Simulation summary

monoclinic HfO2 in P21/c, F_O-Lu_Hf pair, charge +1, spin 1/2, on the O site with 3 Hf at a mean 2.08 Å, about C1 symmetry, nucleus: O with 3 Hf at 2.06 to 2.17 Å, 2.52 Å from the atom with the most spin / HSE06 / Fermi contact hyperfine coupling a_iso of ¹⁷O -27.6 MHz / ¹⁷O dipolar hyperfine coupling T (A∥ = a_iso + 2T) -27.7 MHz / nuclear quadrupole coupling constant of ¹⁷O -2.67 MHz / η_EFG 0.40 / Voronoi spin population of the atom 0.167 electrons / atomic s spin population ρ_s (PAW sphere) 0.005 electrons
α-Al2O3, Cl_O-Si_Al pair, charge +1, spin 1/2, about C1 symmetry, nucleus: O with 1 Si at 1.73 Å and 3 Al at 1.87 to 2.18 Å, 1.73 Å from the atom with the most spin / DD-PBE0 on HSE06 geometries (remark: this charge is never the stable one) / Fermi contact hyperfine coupling a_iso of ¹⁷O -70.6 MHz / ¹⁷O dipolar hyperfine coupling T (A∥ = a_iso + 2T) -7.40 MHz / nuclear quadrupole coupling constant of ¹⁷O -3.39 MHz / Voronoi spin population of the atom 0.047 electrons